Simulation summary

Within RPBE-D3//r2SCAN+rVV10, clean p(2×2) Si(100) with tilted (buckled) surface dimers and adsorbed CHF3 (molecular adsorbate, areal density 0.85 nm⁻²) (remark: the same calculation in r2SCAN+rVV10 missed its lab check) is found to have an energy of adsorption, negative when adsorption is favorable of -0.16 eV.